DFT results

[r2SCAN] NTa (P6̄m2), isolated 0.72 nm thick (0001) slab, 5 atomic layers, both faces Ta-terminated, with 6.7 F atoms/nm² adsorbed in an ordered layer on the top face, 300 K, current along [11-20] (remark: not checked against measurements; magnetic here, unlike the bulk, perhaps spuriously; functionals differ widely on its moments; not relaxed again in its lowest spin state; another spin state competes): conductance per unit width in the ballistic limit = 4.08 G₀/nm, conductance per unit cross-section in the ballistic limit = 0.438 ×10¹⁵ S/m², ballistic conductance per area normalized to the bulk value = 12.3, bulk-normalized conductivity (CRTA, same τ as bulk) = 11.3, percentage of ballistic conductance carried by majority-spin electrons = 27 %, ballistic conductance normalised by that of the bare film for the same transport direction = 0.669
[r2SCAN] CuAl2 (I4/mcm), free-standing 0.8 nm thick (100) film, 8 atomic layers, both faces Al-terminated and cut 1.09 Å above the next Al layer, with 3.5 H atoms/nm² adsorbed in an ordered layer on the top face, 300 K, current along [010] (remark: not checked against measurements): ballistic conductance per width G/W at -0.2 eV relative to the Fermi level = 7.01 G₀/nm, ballistic conductance per width G/W at -0.1 eV relative to the Fermi level = 7.10 G₀/nm, ballistic conductance per width G/W at +0.1 eV relative to the Fermi level = 7.07 G₀/nm, ballistic conductance per width G/W at +0.2 eV relative to the Fermi level = 7.12 G₀/nm
[r2SCAN on rescaled PBEsol geometries] Ni (Fm3̄m), isolated 0.2 nm thick (111) slab, 1 atomic layer, 300 K, current along [1-21] (remark: not checked against measurements): conductance per unit width in the ballistic limit = 6.71 G₀/nm, conductance per unit cross-section in the ballistic limit = 2.59 ×10¹⁵ S/m², ballistic conductance per area normalized to the bulk value = 1.54, bulk-normalized conductivity (CRTA, same τ as bulk) = 2.04, percentage of ballistic conductance carried by majority-spin electrons = 24 %
[PBEsol on rescaled r2SCAN geometries] PdSi (Pnma), isolated 1.23 nm thick (001) slab, 16 atomic layers, both faces Si-terminated and cut 0.73 Å above the next Pd layer, 300 K, current along [100] (remark: not checked against measurements): conductance per unit width in the ballistic limit = 6.26 G₀/nm, conductance per unit cross-section in the ballistic limit = 0.398 ×10¹⁵ S/m², ballistic conductance per area normalized to the bulk value = 0.658, bulk-normalized conductivity (CRTA, same τ as bulk) = 0.399
[RPBE on rescaled r2SCAN geometries] Pt₂Si (I4/mmm), isolated 1.32 nm thick (101) slab, 12 atomic layers, both faces Pt-terminated and cut 0.82 Å above the next Si layer, 300 K, current along [1-1-1] (remark: not checked against measurements): ballistic conductance per width G/W at -0.2 eV relative to the Fermi level = 6.38 G₀/nm, ballistic conductance per width G/W at -0.1 eV relative to the Fermi level = 6.30 G₀/nm, ballistic conductance per width G/W at +0.1 eV relative to the Fermi level = 9.46 G₀/nm, ballistic conductance per width G/W at +0.2 eV relative to the Fermi level = 9.95 G₀/nm
[RPBE on rescaled r2SCAN geometries] HfN (Fm3̄m), isolated 1.69 nm thick (111) slab, 13 atomic layers, both faces Hf-terminated, 300 K, current along [10-1] (remark: not checked against measurements; functionals differ widely on its moments; another spin state competes): ballistic conductance per width G/W at -0.2 eV relative to the Fermi level = 15.3 G₀/nm, ballistic conductance per width G/W at -0.1 eV relative to the Fermi level = 14.6 G₀/nm, ballistic conductance per width G/W at +0.1 eV relative to the Fermi level = 14.8 G₀/nm, ballistic conductance per width G/W at +0.2 eV relative to the Fermi level = 15.0 G₀/nm
[PBEsol + non-self-consistent spin-orbit coupling on rescaled r2SCAN geometries] OsSi (Pm3̄m), isolated 0.62 nm thick (110) slab, 3 atomic layers, 300 K, current along [001] (remark: not checked against measurements): ballistic conductance per width G/W at -0.2 eV relative to the Fermi level = 6.50 G₀/nm, ballistic conductance per width G/W at -0.1 eV relative to the Fermi level = 7.25 G₀/nm, ballistic conductance per width G/W at +0.1 eV relative to the Fermi level = 7.50 G₀/nm, ballistic conductance per width G/W at +0.2 eV relative to the Fermi level = 7.21 G₀/nm
[PBEsol + non-self-consistent spin-orbit coupling on rescaled r2SCAN geometries] PtSi (Pnma), free-standing 1.79 nm thick (001) film, 24 atomic layers, both faces Si-terminated and cut 0.66 Å above the next Pt layer, 300 K, current along [010] (remark: not checked against measurements): ballistic conductance per width G/W at -0.2 eV relative to the Fermi level = 10.8 G₀/nm, ballistic conductance per width G/W at -0.1 eV relative to the Fermi level = 10.6 G₀/nm, ballistic conductance per width G/W at +0.1 eV relative to the Fermi level = 9.68 G₀/nm, ballistic conductance per width G/W at +0.2 eV relative to the Fermi level = 9.46 G₀/nm
[RPBE on rescaled r2SCAN geometries] NZr (Fm3̄m), isolated 3.04 nm thick (111) slab, 23 atomic layers, both faces Zr-terminated, 300 K, current along [10-1] (remark: not checked against measurements; functionals differ widely on its moments; another spin state competes): conductance per unit width in the ballistic limit = 24.2 G₀/nm, conductance per unit cross-section in the ballistic limit = 0.611 ×10¹⁵ S/m², ballistic conductance per area normalized to the bulk value = 0.549, bulk-normalized conductivity (CRTA, same τ as bulk) = 0.327, percentage of ballistic conductance from the spin channel that dominates transport = 50 %
[r2SCAN] Nb (Im3̄m), isolated 0.7 nm thick (110) slab, 3 atomic layers, with 6.4 H atoms/nm² adsorbed in an ordered layer on the top face, 300 K, current along [1-1-1] (remark: not checked against measurements): conductance per unit width in the ballistic limit = 9.94 G₀/nm, conductance per unit cross-section in the ballistic limit = 1.09 ×10¹⁵ S/m², ballistic conductance per area normalized to the bulk value = 0.591, bulk-normalized conductivity (CRTA, same τ as bulk) = 0.457, ballistic conductance normalised by that of the bare film for the same transport direction = 0.783
[PBEsol + non-self-consistent spin-orbit coupling on rescaled r2SCAN geometries] Al₃Hf (I4/mmm), isolated 1.17 nm thick (112) slab, D022 structure, 5 atomic layers, 300 K, current along [11-1] (remark: not checked against measurements): conductance per unit width in the ballistic limit = 6.01 G₀/nm, conductance per unit cross-section in the ballistic limit = 0.397 ×10¹⁵ S/m², ballistic conductance per area normalized to the bulk value = 0.828, bulk-normalized conductivity (CRTA, same τ as bulk) = 0.502
[r2SCAN] CTa (Fm3̄m), isolated 2.23 nm thick (100) slab, 10 atomic layers, 300 K, current along [011] (remark: not checked against measurements): conductance per unit width in the ballistic limit = 29.1 G₀/nm, conductance per unit cross-section in the ballistic limit = 1.01 ×10¹⁵ S/m², ballistic conductance per area normalized to the bulk value = 0.940, bulk-normalized conductivity (CRTA, same τ as bulk) = 0.866
[PBEsol + non-self-consistent spin-orbit coupling on rescaled r2SCAN geometries] IrSi (Pnma), isolated 0.83 nm thick (101) slab, 12 atomic layers, both faces Ir-terminated and cut 0.21 Å above the next Si layer, 300 K, current along [010] (remark: not checked against measurements; functionals differ widely on its moments): conductance per unit width in the ballistic limit = 7.59 G₀/nm, conductance per unit cross-section in the ballistic limit = 0.709 ×10¹⁵ S/m², ballistic conductance per area normalized to the bulk value = 1.04, bulk-normalized conductivity (CRTA, same τ as bulk) = 0.627
[PBEsol + non-self-consistent spin-orbit coupling on rescaled r2SCAN geometries] HfSi2 (Cmcm), free-standing 3.16 nm thick (010) film, 21 atomic layers, both faces Si-terminated and cut 2.10 Å above the next Hf layer, 300 K, current along [001] (remark: not checked against measurements): conductance per unit width in the ballistic limit = 15.6 G₀/nm, conductance per unit cross-section in the ballistic limit = 0.384 ×10¹⁵ S/m², ballistic conductance per area normalized to the bulk value = 0.923, bulk-normalized conductivity (CRTA, same τ as bulk) = 0.863
[PBEsol + non-self-consistent spin-orbit coupling on rescaled r2SCAN geometries] Al₃Os₂ (I4/mmm), isolated 2.83 nm thick (001) slab, 20 atomic layers, both faces Al-terminated and cut 1.26 Å above the next Os layer, 300 K, current along [010] (remark: not checked against measurements): conductance per unit width in the ballistic limit = 19.9 G₀/nm, conductance per unit cross-section in the ballistic limit = 0.545 ×10¹⁵ S/m², ballistic conductance per area normalized to the bulk value = 0.964, bulk-normalized conductivity (CRTA, same τ as bulk) = 1.09
[RPBE on rescaled r2SCAN geometries] Re (P63/mmc), free-standing 2.9 nm thick (0001) film, 13 atomic layers, 300 K, current along [1-100] (remark: not checked against measurements; a lower magnetic state may have been missed): conductance per unit width in the ballistic limit = 41.1 G₀/nm, conductance per unit cross-section in the ballistic limit = 1.09 ×10¹⁵ S/m², ballistic conductance per area normalized to the bulk value = 0.988, bulk-normalized conductivity (CRTA, same τ as bulk) = 0.954
[r2SCAN] NbSi₂ (P6₂22), isolated 0.79 nm thick (101̄0) slab, 11 atomic layers, both faces Si-terminated and cut 0.66 Å above the next Si layer, 300 K, current along [0001] (remark: not checked against measurements): conductance per unit width in the ballistic limit = 3.84 G₀/nm, conductance per unit cross-section in the ballistic limit = 0.379 ×10¹⁵ S/m², ballistic conductance per area normalized to the bulk value = 1.12, bulk-normalized conductivity (CRTA, same τ as bulk) = 0.491
[PBEsol + non-self-consistent spin-orbit coupling on rescaled r2SCAN geometries] Al₃Pt₂ (P3̄m1), isolated 0.44 nm thick (101̄0) slab, 4 atomic layers, both faces Al-terminated, 300 K, current along [1-210] (remark: not checked against measurements; very sensitive to the Fermi level): ballistic conductance per width G/W at -0.2 eV relative to the Fermi level = 1.55 G₀/nm, ballistic conductance per width G/W at -0.1 eV relative to the Fermi level = 1.02 G₀/nm, ballistic conductance per width G/W at +0.1 eV relative to the Fermi level = 4.07 G₀/nm, ballistic conductance per width G/W at +0.2 eV relative to the Fermi level = 4.16 G₀/nm
[r2SCAN] Si₂Ti (Fddd), isolated 3.1 nm thick (111) slab, with a the shortest axis and c the longest, 50 atomic layers, both faces Si-terminated and cut 0.28 Å above the next Si layer, 300 K, current along [10-1] (remark: not checked against measurements; partly reconstructed from the ideal cut): ballistic conductance per width G/W at -0.2 eV relative to the Fermi level = 19.4 G₀/nm, ballistic conductance per width G/W at -0.1 eV relative to the Fermi level = 19.0 G₀/nm, ballistic conductance per width G/W at +0.1 eV relative to the Fermi level = 15.6 G₀/nm, ballistic conductance per width G/W at +0.2 eV relative to the Fermi level = 14.3 G₀/nm
[PBEsol on rescaled r2SCAN geometries] Al₂Sc (Fd3̄m), isolated 2.4 nm thick (111) slab, 21 atomic layers, both faces Al-terminated and cut 1.64 Å above the next Sc layer, 300 K, current along [1-21] (remark: not checked against measurements): ballistic conductance per width G/W at -0.2 eV relative to the Fermi level = 15.2 G₀/nm, ballistic conductance per width G/W at -0.1 eV relative to the Fermi level = 15.0 G₀/nm, ballistic conductance per width G/W at +0.1 eV relative to the Fermi level = 10.7 G₀/nm, ballistic conductance per width G/W at +0.2 eV relative to the Fermi level = 10.4 G₀/nm
[RPBE on rescaled r2SCAN geometries] NTi (Fm3̄m), isolated 5.08 nm thick (100) slab, 24 atomic layers, 300 K, current along [011] (remark: not checked against measurements): ballistic conductance per width G/W at -0.2 eV relative to the Fermi level = 71.9 G₀/nm, ballistic conductance per width G/W at -0.1 eV relative to the Fermi level = 75.7 G₀/nm, ballistic conductance per width G/W at +0.1 eV relative to the Fermi level = 81.1 G₀/nm, ballistic conductance per width G/W at +0.2 eV relative to the Fermi level = 85.1 G₀/nm
[r2SCAN] W (Im3̄m), isolated 1.12 nm thick (110) slab, 5 atomic layers, with 7 N atoms/nm² adsorbed in an ordered layer on the top face, 300 K, current along [001] (remark: not checked against measurements): ballistic conductance per width G/W at -0.2 eV relative to the Fermi level = 12.1 G₀/nm, ballistic conductance per width G/W at -0.1 eV relative to the Fermi level = 12.3 G₀/nm, ballistic conductance per width G/W at +0.1 eV relative to the Fermi level = 10.9 G₀/nm, ballistic conductance per width G/W at +0.2 eV relative to the Fermi level = 10.5 G₀/nm
[RPBE on rescaled r2SCAN geometries] CW (P6̄m2), isolated 1.28 nm thick (0001) slab, 9 atomic layers, both faces W-terminated, with 6.8 F atoms/nm² adsorbed in an ordered layer on the top face, 300 K, current along [1-100] (remark: not checked against measurements): conductance per unit width in the ballistic limit = 5.85 G₀/nm, conductance per unit cross-section in the ballistic limit = 0.352 ×10¹⁵ S/m², ballistic conductance per area normalized to the bulk value = 1.28, bulk-normalized conductivity (CRTA, same τ as bulk) = 1.14, ballistic conductance normalised by that of the bare film for the same transport direction = 0.879
[r2SCAN] NbP (I4₁md), isolated 0.66 nm thick (112) slab, 6 atomic layers, unlike faces with the top one Nb-terminated, with 3.4 Cl atoms/nm² adsorbed in an ordered layer on the top face, 300 K, current along [1-10] (remark: not checked against measurements; magnetic here, unlike the bulk, perhaps spuriously; functionals differ widely on its moments): conductance per unit width in the ballistic limit = 2.15 G₀/nm, conductance per unit cross-section in the ballistic limit = 0.254 ×10¹⁵ S/m², ballistic conductance per area normalized to the bulk value = 3.85, bulk-normalized conductivity (CRTA, same τ as bulk) = 1.46, percentage of ballistic conductance carried by majority-spin electrons = 81 %, ballistic conductance normalised by that of the bare film for the same transport direction = 1.78